First-principles data

| compound | symmetry | system | theory | result |
|---|---|---|---|---|
| O6 Pt3 Tc1 | Cmmm | (010) biaxial strain, ε = -1.5% | r2SCAN+SOC | density of states within about 0.2 eV of the Fermi level 0.375 states/eV per atom; energy relative to the unstrained cell 6.164 meV/atom; mean in-plane stress, positive in tension -5.707 GPa |
| Au2 Ca2 Mg1 | Immm | - | DFT-LDA | density of states within about 0.2 eV of the Fermi level 0.536 states/eV per atom |
| RhGe2 | Fm-3m | - | WC | density of states within about 0.2 eV of the Fermi level 0.420 states/eV per atom; mean Fermi velocity 7.419 10⁵ m/s |
| Cr2 Ir1 Rh1 Zr4 | P4/mmm | - | OFR2 | density of states within about 0.2 eV of the Fermi level 0.682 states/eV per atom; spin polarisation near the Fermi level -52.37 %; largest spin moment on one atom 1.334 μB |
| Al4 Cu1 Ru1 | C2/m | - | DFT-LDA | density of states within about 0.2 eV of the Fermi level 0.213 states/eV per atom |
| C1 Co2 Mg1 Rh1 | P4/mmm | (001) biaxial strain, ε = +2.25% | DFT (PBEsol) | density of states within about 0.2 eV of the Fermi level 0.650 states/eV per atom; spin polarisation near the Fermi level -61.50 %; largest spin moment on one atom 0.543 μB; magnetocrystalline anisotropy (positive for an easy axis) -0.046 meV/atom; magnetocrystalline anisotropy per volume (positive for an easy axis) -0.634 MJ/m³; orbital moment of the most magnetic element 0.004 μB |
| Ni7 Si1 | Fm-3m | - | DFT-LDA | density of states within about 0.2 eV of the Fermi level 1.414 states/eV per atom; spin polarisation near the Fermi level -49.25 %; largest spin moment on one atom 0.445 μB |
| N1 Sn1 Ti2 | P6₃/mmc | - | DFT (PBEsol) | density of states within about 0.2 eV of the Fermi level 0.745 states/eV per atom |
| Al3 La1 Mg4 | P4/mmm | - | vdW-DF-C09 | density of states within about 0.2 eV of the Fermi level 0.387 states/eV per atom |
| Al4 Ce1 Ga2 Ir1 | P4/mmm | external pressure of 3 GPa | DFT (r2SCAN) | density of states within about 0.2 eV of the Fermi level 0.664 states/eV per atom |
| Ba2In7Sn | P-4m2 | - | DFT (PBEsol) | density of states within about 0.2 eV of the Fermi level 0.287 states/eV per atom |
| Cu1 Pt1 Sr2 | P6₃/mmc | - | hybrid DFT (HSE06) | density of states within about 0.2 eV of the Fermi level 0.646 states/eV per atom |
| Hf1 S2 Se2 Te2 W2 | P3m1 | - | HSE06+D3(BJ) | density of states within about 0.2 eV of the Fermi level 0.270 states/eV per atom |
| B11 TiCu | - | sheared by +0.75% between the [110] and [001] axes | SOGGA | density of states within about 0.2 eV of the Fermi level 0.600 states/eV per atom; mean Fermi velocity 3.909 10⁵ m/s; energy relative to the unstrained cell 0.237 meV/atom; shear stress 0.746 GPa |
| D019 WIr₃ | - | (11-20) biaxial strain, ε = -1.6% | MS2 | density of states within about 0.2 eV of the Fermi level 0.518 states/eV per atom |
| Pt2 Se3 | R-3m | - | BEEF-vdW | density of states within about 0.2 eV of the Fermi level 0.264 states/eV per atom |
| Ga1 Mo1 Pt1 | Cmmm | under uniaxial strain of +1% in the [100] direction | DFT-LDA | density of states within about 0.2 eV of the Fermi level 0.610 states/eV per atom |
| Au1 In1 Pd1 Zr1 | F-43m | - | DFT (PBEsol) | density of states within about 0.2 eV of the Fermi level 0.435 states/eV per atom; mean Fermi velocity 5.798 10⁵ m/s; shear modulus (Hill average) 29.14 GPa; Young's modulus (Hill average) 82.16 GPa; elastic constant C11 161.2 GPa; elastic constant C12 147.4 GPa |
| Hg2 Se1 Sn2 Te3 | C2/m | lattice parameters set to Pb₂Sn₂SeTe₃ values | DFT (r2SCAN) | density of states within about 0.2 eV of the Fermi level 0.378 states/eV per atom |
| Pt5 Rh2 | C2/m | under uniaxial strain of +2% in the [100] direction, other dimensions fixed | LDA (VWN) | density of states within about 0.2 eV of the Fermi level 1.918 states/eV per atom |
| TiBi2AlO6 | R3 | - | PBEsol+SOC | density of states within about 0.2 eV of the Fermi level 0.304 states/eV per atom |
| Ag1 Cu6 Ni1 | Pmm2 | (010) biaxial strain, ε = +1% | DFT (r2SCAN) | density of states within about 0.2 eV of the Fermi level 0.379 states/eV per atom; energy relative to the unstrained cell 2.249 meV/atom; mean in-plane stress, positive in tension 2.847 GPa |
| La3In4Ge2 | C2/m | - | OFR2 | density of states within about 0.2 eV of the Fermi level 0.380 states/eV per atom |
| HgSc2Zr | P4/mmm | on the lattice of MgSc2Zr | DFT (PBEsol) | density of states within about 0.2 eV of the Fermi level 1.135 states/eV per atom; mean Fermi velocity 2.335 10⁵ m/s |